{"compound": "H2 interstitial in amorphous InGaZnO4 with a low mass density of 5.53 g cm⁻³", "method": "HISS", "remark": "a learned potential made the glass; not checked against measurements", "scatter (one standard deviation) among sites beside voids of the barrier for the easiest single jump of H2 to another position in charge state 0 [eV]": 0.30, "SD of min. single-hop barrier over void-adjacent sites (H2 → metal-bound H + OH, charge 0) [eV]": 0.23}
{"compound": "amine-functionalized monoclinic HfO2(001) bearing 3.8 bridging NH2 and 3.8 bridging OH groups per square nanometer", "system": "surface O atom (bonded to 2 Hf, and to Mo of the adsorbate; 0.4 Å below the adsorbate-free surface's top heavy atom) beside the adsorbed product of the step N-H* + MoO2Cl2 → N-MoO2Cl* + HCl, areal coverage of 0.95 per square nanometer", "method": "r2SCAN on r2SCAN+rVV10 geometries", "remark": "the surface is metastable, as it has a lower form; the product may have lower forms", "Q_Bader of O (ground state) [e]": -1.24, "Bader charge on core-ionised O, counting the hole's positive charge [e]": -0.78}
{"compound": "Si(100)-(2×1), with one H on each dimer atom", "system": "reaction Mo(MeCp)(CO)2(NO) → Mo(CO)2(NO)* + MeCp* (opening one of the surface's Si-Si bonds; Mo(MeCp)(CO)2(NO) = dicarbonyl(methylcyclopentadienyl)(nitrosyl)molybdenum), 1.18 nm² cell", "method": "optB88-vdW//r2SCAN+rVV10", "remark": "not checked against measurements", "reaction energy from the separated reactants to the adsorbed products [eV]": 1.50}
{"compound": "wurtzite polymorph of AlN with 2.08 vacancies per 100 cation sites charge-balanced by 2.08 vacancies per 100 N sites", "system": "variable-cell relaxation to zero stress, Al47N47 supercell", "method": "r2SCAN+rVV10", "average Bader charge per Al atom [e]": 2.50, "average Bader charge per N atom [e]": -2.50}
{"compound": "amorphous mixed oxide of indium, gallium and zinc in the atomic proportions 2:3:1", "system": "O atom (of a hydroxyl; neighbours In at 2.14 Å (which has 5 O), In at 2.31 Å (6 O), In at 2.38 Å (6 O); H at 0.977 Å; 0.98 Å from the defect) at an O vacancy holding two H (charge +2; as one H on metal and a hydroxyl; the missing O was bonded to 2 In, 1 Ga and 1 Zn; nearest metals Ga at 1.8 Å, In at 2.2 Å, Zn at 2.5 Å, In at 2.5 Å and In at 3.6 Å)", "method": "LAK ΔSCF on r2SCAN geometries", "remark": "a learned potential made the glass; without the cell's charged background, about 0.2 eV higher per unit of positive charge", "O 1s core-level shift (CLS) from the mean O binding energy in the pristine film [eV]": 1.67}
{"compound": "clean copper (100) surface", "system": "reaction HfCl4 → HfCl3* + Cl* at a full inhibitor layer of aniline (bound by aniline → C6H6N* + ½ H2; 3.9 per nm²), less one molecule per cell,, lateral cell area 1.01 nm², under 10 Pa of gas", "method": "transition-state theory on optB88-vdW//r2SCAN+rVV10", "remark": "not checked against measurements; the product can fall back, so it assumes a further step that takes 1 s; with estimated vibrations", "log10 of the net turnover frequency in s⁻¹ at 150 °C, neglecting competing reactions": -6.9, "log10 of the net turnover frequency in s⁻¹ at 250 °C, neglecting competing reactions": -5.4, "log10 of the net turnover frequency in s⁻¹ at 350 °C, neglecting competing reactions": -4.4}
{"compound": "decomposition of SiH2I2* into SiH2I* and I* over Si/Ti-terminated TiSi2(131) in the C54 phase (lattice constants ordered a < b < c)", "method": "r2SCAN+rVV10//rev-vdW-DF2", "remark": "the same calculation in rev-vdW-DF2 missed its lab check; it probably has a faster way to split", "transition-state energy relative to the gas-phase reactant [eV]": -2.20}
{"compound": "hydroxylated α-quartz SiO2(0001) (9.7 geminal OH/nm²)", "system": "Zr atom (bonded to 4 Cl, and to 2 O of the surface) of intact adsorbed ZrCl4, areal coverage of 0.70 per square nanometer", "method": "HSE06 ΔSCF on r2SCAN+rVV10 geometries", "remark": "its lab check passed, but had no case like this; its calibration, in a metal, may not carry over; less sure for a transition metal in a compound", "Zr 3d5/2 core ionization energy (relative to the vacuum level of the surface with no adsorbate, calibrated using one experimental peak) [eV]": 188.10}